Computed values

Calculations on monoclinic ZnAu2Na6 (C2/m) with r²SCAN yield a magnetization M of 0.00 μB per atom.
Calculations on rhombohedral ordered LiTa0.125Nb0.875O3 (R3) with Boltzmann equation in the hybrid HSE06 yield a lattice thermal conductivity anisotropy ratio κ_max/κ_min at 300 K (BTE, HSE06) of 1.22, a HSE06 lattice thermal conductivity along the least conductive direction at 300 K of 3.14 W m⁻¹ K⁻¹, a HSE06 mean relative line width of the phonon modes at 300 K from the Peierls-Boltzmann equation of 3.40 % and an average κL at 300 K (HSE06, BTE) of 3.37 W m⁻¹ K⁻¹.
Calculations on the (11-20) facet of 2H-GaAgO2 with r²SCAN yield a surface formation energy of 1.11 J m-2.
With r2SCAN+rVV10, we obtain for tetragonal Y5SbTe4 (I4/mmm) an a-axis plasma energy ħω_p of 4.31 eV, a plasma frequency along the b axis of 4.31 eV, a c-axis plasma energy ħω_p of 1.92 eV and an intraband plasma frequency maximised over crystal directions of 4.31 eV.
With a switching path (energies and Berry phases in r2SCAN), we obtain for NaYMgMoO6 (P21) an ideal switching field of 33.6 MV/cm.
Calculations on tetragonal VZrSi (P4/nmm) with G₀W₀@r2SCAN yield an inelastic lifetime τ of 2 eV electrons in the G0W0 approximation of 6.5 fs, an electron inelastic mean free path λ at 2 eV in the G0W0 approximation of 1.6 nm, an electron inelastic mean free path λ at 5 eV in the G0W0 approximation of 0.5 nm, a hot-hole lifetime at 2 eV (G0W0) of 5.9 fs and a hole IMFP at 2 eV (G0W0) of 1.3 nm.
Calculations on tetragonal ZrSiPo (P4/nmm) with r²SCAN yield a TDDFT absorption depth at 30.4 nm of 19.5 nm, a TDDFT absorption depth at 58.4 nm of 74.5 nm, a R(30.4 nm) from TDDFT of 0.57 % and a R(58.4 nm) from TDDFT of 4.2 %.
Calculations on triclinic V4NiCuO12 (P-1) with HSE06, on the structure from r2SCAN+U, of the electrons alone, at long wavelengths yield a RI of 2.240 and a birefringence Δn of 0.198.
Calculations on trigonal Ta2NiBa3O9 (P-3m1) with r²SCAN yield a largest site-resolved magnetic moment of 1.69 μB, a saturation magnetic polarisation Js of 0.00 T and an energy of the lowest non-ferromagnetic order relative to the ferromagnetic state of -1 meV per magnetic atom.
Calculations on hexagonal Hf2YN3 (P63/mmc) with r²SCAN yield a calculated density of 10.70 g cm⁻³, an E_compound − E_competing phases of 121 meV atom⁻¹, a crystal binding energy relative to isolated atoms of 7.04 eV per atom and a DOS at the Fermi level of 0.24 per eV per atom.
With r²SCAN, we obtain for orthorhombic GdCsSiS4 (P212121) an integrated molar absorption coefficient of the strongest IR line of 403 km/mol per formula unit, a volume-normalised total infrared band strength of 11.31 km/mol per Å³, a fraction of the total IR intensity in the strongest line of 18 % and a frequency of the highest optical mode at q = 0 neglecting LO–TO splitting of 564 cm-1.
With HSE06, we obtain for Ca4CdS5 (R3m) a BTE-calculated κ_latt in the direction of easiest heat flow at 300 K (DFT-HSE06) of 7.83 W m⁻¹ K⁻¹.
With r²SCAN, we obtain for tetragonal Cu4SrP3 (P4/mmm) an E_form of -0.46 eV per atom.
With r²SCAN, we obtain for monoclinic SnRhS (P21/c) a κL along the highest-κ direction at 300 K (r2SCAN, BTE) of 14.90 W m⁻¹ K⁻¹ and an increase in κL from natural abundance to isotopically pure at 300 K in r2SCAN of 2.84 %.
Calculations on orthorhombic Al2Co3B2 (Cmmm) with r²SCAN yield a magnetization M of 0.32 μB per atom.
With HSE06, we obtain for monoclinic ScBiO3 (C2/c) an electronic contribution to the dielectric constant of 4.82, a lowest zone-center optical phonon frequency of 52 cm-1 and a maximum zone-center phonon frequency with LO-TO splitting of 667 cm-1.
Calculations on ZnInGaO4 (R3m) with an optimally tuned hybrid (PBE-based, with a spin-orbit correction) yield a calculated difference between the minimum direct gap and the fundamental gap with the optimally tuned hybrid functional of 0.00 eV.
With r2SCAN+rVV10, we obtain for orthorhombic InBaAs (Pnma) a bulk elastic modulus of 40 GPa.
Calculations on chalcopyrite CuBSe2 (I-42d) with AMSET without the carriers' screening of phonons (r2SCAN's bands fitted to HSE06's, with spin-orbit coupling) yield an electron mobility at 600 K (AMSET) of 166 cm²/Vs, a maximum n-type power factor at 600 K (AMSET) of 42.8 μW/(cm K²), an AMSET-predicted Seebeck coefficient α at 600 K for 10¹⁹ cm⁻³ electron doping of -310 μV/K, a maximum n-type thermoelectric figure of merit at 600 K for an assumed κL of 0.76, an electron drift mobility along the second-best axis at T = 600 K from AMSET of 188 cm²/Vs and a polar optical phonon scattering rate of electrons in the pure crystal at 600 K of 22.7 per ps.
Calculations on AgGaTeSe (Cc) with strained cells' stresses (r2SCAN+rVV10) yield a longitudinal modulus M passed to AMSET of 77 GPa.
With r2SCAN+rVV10, we obtain for orthorhombic RhSr2O3 (Immm) a largest site-resolved magnetic moment of 0.43 μB, a saturation magnetic polarisation Js of 0.00 T and an energy of the lowest non-ferromagnetic order relative to the ferromagnetic state of -7 meV per magnetic atom.
Calculations on the (213) facet of tetragonal TlAsO4 (I41/a) with r2SCAN+rVV10 yield a surface formation energy of 0.89 J m-2.
With r2SCAN with the coupling to phonons, we obtain for rhombohedral Rh3S8 (R-3) a γ (r2SCAN, with SOC correction if any) of 15.20 mJ/(mol K²).
With strained cells' stresses (r2SCAN+rVV10), we obtain for monoclinic MgNaBO3 (C2/c) a longitudinal modulus M passed to AMSET of 165 GPa.
Calculations on rhombohedral Mn3NiMgO8 (R-3m) with r2SCAN+U yield a mean free path at which the normalized cumulative κph reaches 0.5 at 300 K in r²SCAN+U BTE calculations of 63.2 nm and a Γ_4ph/Γ_total of heat-carrying phonons at 300 K (r2SCAN+U, BTE) of 3.4 %.
With r2SCAN+rVV10, from the optical spectrum, we obtain for tetragonal W2Ta3 (I4/mmm) an ωp,intra of 7.18 eV.
Calculations on CsCl-type ZnLa (Pm-3m) with r2SCAN+rVV10 yield a bulk elastic modulus of 51 GPa.
Calculations on orthorhombic PdAg2O2 (Immm) with r²SCAN yield a bulk elastic modulus of 106 GPa.
Calculations on the (150) facet of orthorhombic InLa2O (Cmcm) with r²SCAN yield a WF of 2.88 eV.
Calculations on cubic V2TiO7 (Pa-3) with r2SCAN, of the electrons alone, at long wavelengths yield a birefringence Δn of 0.000 and a RI of 2.204.
With LDA, we obtain for tetragonal Co2KN2 (I4/mcm) an E_form of -0.25 eV per atom.
Calculations on cubic Sn7Ru3 (Im-3m) with r²SCAN yield a magnetization M of 0.00 μB per atom.